DFT-PBEsol gives a neutral Ga vacancy (site 1 of 2) in AlGa4La5 (space group P4/mmm, #123) (40-site supercell, all Δμ = 0 relative to the elemental phases) a formation energy of 1.40 eV.